First-principles data

| crystal | system | method | remark | ground-state C partial charge from intrinsic atomic orbitals [e] |
|---|---|---|---|---|
| SiO₂/4H-SiC stack with (0001) and (000-1) interfaces (model 2) | C atom (bonded to 3 Si at 1.99 to 2.00 Å; 0.0 Å from the defect's centre; 0.4 Å into the amorphous SiO2 from the interface at the Si face (0001) of 4H-SiC) at a C dangling bond (backed by three Si, a C adatom over a second-layer C) (charge 0; spin moment 1 μB; 0.4 Å into the amorphous SiO2 from the interface at the Si face (0001) of 4H-SiC) in a stack | hybrid DFT (HSE06) | one small model of the interface | -0.68 |